DFT results

amorphous InGaZnO4 generated with a cooling rate of 270 K/ps, O atom (bonded to 1 In, 1 Ga and 2 Zn; to 2 In and 2 Zn without the defect; 1.84 Å from the defect) at an O vacancy holding one H (charge +1; as H on metal; the missing O was bonded to 1 In, 1 Ga and 2 Zn; nearest metals Ga at 1.9 Å, In at 2.2 Å, Zn at 2.3 Å, Zn at 2.5 Å and Zn at 3.6 Å)
functional: HSE06 on r²SCAN geometries
remark: such values missed their lab check; a learned potential made the glass; includes a lasting rearrangement of the glass; the sign means little, as η is near 1
NQCC C_Q for ¹⁷O: -2.78 MHz